DFT results

Within LAK + Boltzmann transport, Co-terminated fluorite CoSi2(100) with a flat, clean surface (1×1 surface unit cell) (remark: the same calculation in r2SCAN missed its lab check on pure metals) is found to have a surface diffuseness 1 − p (0 = fully specular) of 0.299, a resistivity increase due to surface scattering times film thickness, per surface, for thick films of 4.87 μΩ cm nm, a diffuse scattering fraction 1 - p before relaxation (0 for specular scattering) of 0.302 and a resistivity size-effect coefficient per surface, Δρ × t, thick-film limit, diffuse limit (p = 0) of 16.28 μΩ cm nm.

Within r2SCAN + Boltzmann transport, MnP-type NiSi(010) + 4.4 Cl/nm² (random deposition, annealed) (averaged over 2 configurations, surface cell area 114 Å²) (remark: this method missed its lab check on pure metals) is found to have a surface diffuseness 1 − p (0 = fully specular) of 0.732, a Δρ·d per surface, thick-film limit, averaged over current directions of 15.88 μΩ cm nm, a thickness-normalized surface resistivity contribution, Δρ·t per surface, thick film, [100] current direction of 12.47 μΩ cm nm and a thickness-normalized surface resistivity contribution, Δρ·t per surface, thick film, [001] current direction of 19.29 μΩ cm nm.

Within r2SCAN + Boltzmann transport, annealed hcp Ru(11-20) surface with 7.5 randomly deposited O atoms per nm² (averaged over 2 configurations, surface cell area 80 Å²) (remark: this method missed its lab check) is found to have a surface diffuseness 1 − p (0 = fully specular) of 0.826, a Δρ·d per surface, thick-film limit, averaged over current directions of 6.36 μΩ cm nm, a thickness-normalized surface resistivity contribution, Δρ·t per surface, thick film, [0001] current direction of 3.56 μΩ cm nm and a thickness-normalized surface resistivity contribution, Δρ·t per surface, thick film, [1-100] current direction of 9.16 μΩ cm nm.

P63/mmc Al3Ir(11-20) with a flat, clean surface (1×1 surface unit cell) was studied in PBEsol + spin-orbit coupling + Boltzmann transport (remark: the same calculation in r2SCAN missed its lab check on pure metals), where its surface diffuseness 1 − p (0 = fully specular) equals 0.348, its Δρ·d per surface, thick-film limit, averaged over current directions equals 14.71 μΩ cm nm, its thickness-normalized surface resistivity contribution, Δρ·t per surface, thick film, [1-100] current direction equals 27.35 μΩ cm nm, its thickness-normalized surface resistivity contribution, Δρ·t per surface, thick film, [0001] current direction equals 2.11 μΩ cm nm, its diffuse scattering fraction 1 - p before relaxation (0 for specular scattering) equals 0.482 and its resistivity size-effect coefficient per surface, Δρ × t, thick-film limit, diffuse limit (p = 0) equals 42.26 μΩ cm nm.

Within PBEsol + Boltzmann transport, CsCl-type RuAl(110) with 8.0 O atoms per nm², deposited at random and annealed (mean of 2 samples, 101 Å² surface cell) (remark: the same calculation in r2SCAN missed its lab check on pure metals) is found to have a surface diffuseness 1 − p (0 = fully specular) of 0.762, a Δρ·d per surface, thick-film limit, averaged over current directions of 8.28 μΩ cm nm, a thickness-normalized surface resistivity contribution, Δρ·t per surface, thick film, [001] current direction of 4.71 μΩ cm nm and a thickness-normalized surface resistivity contribution, Δρ·t per surface, thick film, [1-10] current direction of 11.86 μΩ cm nm.

fcc Rh(111) with a single Cl adatom per supercell (surface area per cell: 100 Å²) was studied in r2SCAN + Boltzmann transport (remark: this method missed its lab check), where its surface diffuseness 1 − p (0 = fully specular) equals 0.761, its resistivity increase due to surface scattering times film thickness, per surface, for thick films equals 3.95 μΩ cm nm, its defect cross-section for diffuse scattering equals 12.7 Å² and its Δ(ρd) at 1 defect/nm², relative to the clean surface equals 0.66 μΩ cm nm.

Si-terminated C11b WSi2(101) with a flat, clean surface (cut with its top layer 0.98 Å above the next (Si) layer, primitive surface cell) was studied in r2SCAN + Boltzmann transport (remark: this method missed its lab check on pure metals), where its surface diffuseness 1 − p (0 = fully specular) equals 0.477, its Δρ·d per surface, thick-film limit, averaged over current directions equals 48.26 μΩ cm nm, its thickness-normalized surface resistivity contribution, Δρ·t per surface, thick film, [010] current direction equals 4.40 μΩ cm nm, its thickness-normalized surface resistivity contribution, Δρ·t per surface, thick film, [10-1] current direction equals 90.64 μΩ cm nm, its diffuse scattering fraction 1 - p before relaxation (0 for specular scattering) equals 0.480 and its resistivity size-effect coefficient per surface, Δρ × t, thick-film limit, diffuse limit (p = 0) equals 101.11 μΩ cm nm.

Within LAK + Boltzmann transport, fcc Rh(100) under a thin melt-quenched Al2O3 layer (layer of 52 atoms per nm², mean of 2 samples, 116 Å² surface cell) (remark: the same calculation in r2SCAN missed its lab check; a learned potential made the layer) is found to have a surface diffuseness 1 − p (0 = fully specular) of 0.723 and a resistivity increase due to surface scattering times film thickness, per surface, for thick films of 4.77 μΩ cm nm.

Within PBEsol + Boltzmann transport, Ru2Al3 (Os2Al3-type) (110) plane, no roughness or adsorbates (surface area per cell: 155 Å²) (remark: the same calculation in r2SCAN missed its lab check on pure metals) is found to have a surface diffuseness 1 − p (0 = fully specular) of 0.392, a Δρ·d per surface, thick-film limit, averaged over current directions of 19.43 μΩ cm nm, a thickness-normalized surface resistivity contribution, Δρ·t per surface, thick film, [1-10] current direction of 15.33 μΩ cm nm, a thickness-normalized surface resistivity contribution, Δρ·t per surface, thick film, [001] current direction of 23.55 μΩ cm nm, a diffuse scattering fraction 1 - p before relaxation (0 for specular scattering) of 0.405 and a resistivity size-effect coefficient per surface, Δρ × t, thick-film limit, diffuse limit (p = 0) of 49.52 μΩ cm nm.

Si-terminated C11b-MoSi2(112) surface, atomically flat and clean (cleavage plane chosen to leave the surface layer 0.67 Å above the adjacent (Si) layer, primitive (1×1) cell) was studied in r2SCAN + Boltzmann transport (remark: this method missed its lab check on pure metals), where its surface diffuseness 1 − p (0 = fully specular) equals 0.754, its Δρ·d per surface, thick-film limit, averaged over current directions equals 92.57 μΩ cm nm, its thickness-normalized surface resistivity contribution, Δρ·t per surface, thick film, [11-1] current direction equals 165.64 μΩ cm nm, its thickness-normalized surface resistivity contribution, Δρ·t per surface, thick film, [1-10] current direction equals 21.57 μΩ cm nm, its diffuse scattering fraction 1 - p before relaxation (0 for specular scattering) equals 0.756 and its resistivity size-effect coefficient per surface, Δρ × t, thick-film limit, diffuse limit (p = 0) equals 122.77 μΩ cm nm.

Within PBEsol + Boltzmann transport, a (110)-oriented bcc W surface annealed after dosing with 7.9 N atoms per nm² at random positions (averaged over 2 configurations, surface cell area 114 Å²) (remark: the same calculation in r2SCAN missed its lab check) is found to have a surface diffuseness 1 − p (0 = fully specular) of 0.626, a Δρ·d per surface, thick-film limit, averaged over current directions of 8.40 μΩ cm nm, a thickness-normalized surface resistivity contribution, Δρ·t per surface, thick film, [001] current direction of 10.48 μΩ cm nm and a thickness-normalized surface resistivity contribution, Δρ·t per surface, thick film, [1-10] current direction of 6.32 μΩ cm nm.

bcc Mo(110) with one adsorbed Mo atom per cell (surface area per cell: 112 Å²) was studied in LAK + Boltzmann transport (remark: the same calculation in r2SCAN missed its lab check), where its surface diffuseness 1 − p (0 = fully specular) equals 0.432, its Δρ·d per surface, thick-film limit, averaged over current directions equals 4.71 μΩ cm nm, its thickness-normalized surface resistivity contribution, Δρ·t per surface, thick film, [001] current direction equals 5.68 μΩ cm nm, its thickness-normalized surface resistivity contribution, Δρ·t per surface, thick film, [1-10] current direction equals 3.74 μΩ cm nm, its defect cross-section for diffuse scattering equals 38.1 Å² and its Δ(ρd) at 1 defect/nm², relative to the clean surface equals 4.14 μΩ cm nm.